According to r2SCAN+rVV10, the reaction [C2H3O2]* + HfCp2Me2 → Me* + [C2H3O2]Hf(C5H5)2Me (HfCp2Me2 = bis(cyclopentadienyl)dimethylhafnium) at a full inhibitor layer of acetic acid (bound by AcOH + NH2* → C2H3O2* + NH3; 4.3 per nm²), less one molecule per cell, on amorphous Si3N4 with 4.3 NH2 and 4.3 NH per nm² (1.16 nm² cell) (remark: one patch of a glass that a learned potential made; the slab has a lower form) has a Hf–O distance between the reacting atoms in the transition state of 3.98 Å, a C–Si distance between the reacting atoms in the transition state of 2.27 Å, a Hf–C distance between the reacting atoms in the transition state of 2.42 Å and an O–Si distance between the reacting atoms in the transition state of 1.79 Å.
At the r2SCAN+rVV10 level, the reaction HfCl4 → HfCl3* + Cl* at a full inhibitor layer of hexanethiol (bound by HexSH + OH* → C6H13S* + H2O; 4.2 per nm²), less one molecule per cell, on a-HfO<sub>2</sub> with a surface OH coverage of 6.7 per nm² (1.19 nm² surface unit cell) (remark: an unconfirmed saddle; one patch of a glass that a learned potential made) shows a Hf–O distance between the reacting atoms in the transition state of 2.42 Å, a min of the two reacting Cl-Hf distances at the TS of 2.67 Å and a transition-state Cl-Hf distance of the reacting pairs, longer of the two of 2.99 Å.
According to r2SCAN+rVV10, the reaction [CHO2]* + HfCp(NMe2)3 → NMe2* + [CHO2]Hf(C5H5)(NMe2)2* (HfCp(NMe2)3 = (cyclopentadienyl)tris(dimethylamido)hafnium) at a full inhibitor layer of HCOOH (bound by HCOOH → CHO2* + ½ H2; 6.7 per nm²), less one molecule per cell, on clean (111) facet of Cu (1.48 nm² surface unit cell) (remark: an unconfirmed saddle) has a Hf–O distance between the reacting atoms in the transition state of 2.06 Å, a Hf–N distance between the reacting atoms in the transition state of 3.33 Å and a N–Cu distance between the reacting atoms in the transition state of 1.98 Å.
According to r2SCAN+rVV10, the reaction Hf(OtBu)4 → Hf(OtBu)3* + OtBu* (Hf(OtBu)4 = tetrakis(tert-butoxo)hafnium) at a full inhibitor layer of butanal (bound by butanal → C4H7O* + ½ H2; 3.8 per nm²) on clean (0001) facet of Ru (1.57 nm² surface unit cell) (remark: the inhibitors move aside, over an unknown barrier) has a Hf–O distance between the reacting atoms in the transition state of 2.83 Å and an O–Ru distance between the reacting atoms in the transition state of 2.51 Å.
At the r2SCAN+rVV10 level, the reaction [C7H5O]* + Hf(NMe2)4 → NMe2* + [C7H5O]Hf(NMe2)3* (Hf(NMe2)4 = tetrakis(dimethylamido)hafnium) at a full inhibitor layer of benzaldehyde (bound by benzaldehyde → C7H5O* + ½ H2; 2.0 per nm²) on clean (110) facet of W (1.48 nm² surface unit cell) (remark: an unconfirmed saddle) shows a Hf–O distance between the reacting atoms in the transition state of 2.26 Å, a Hf–N distance between the reacting atoms in the transition state of 2.29 Å and a N–W distance between the reacting atoms in the transition state of 2.95 Å.
At the r2SCAN+rVV10 level, the reaction [C4H7O2]* + HfCl4 → Cl* + [C4H7O2]HfCl3 at a full inhibitor layer of butanoic acid (bound by nPrCOOH + OH* → C4H7O2* + H2O; 3.4 per nm²) on a-SiO<sub>2</sub> with a surface OH coverage of 4.1 per nm² (1.45 nm² surface unit cell) (remark: an unconfirmed saddle; one patch of a glass that a learned potential made; the slab has a lower form) shows a Hf–O distance between the reacting atoms in the transition state of 2.53 Å, a Cl–Si distance between the reacting atoms in the transition state of 2.11 Å, a Hf–Cl distance between the reacting atoms in the transition state of 3.00 Å and an O–Si distance between the reacting atoms in the transition state of 2.16 Å.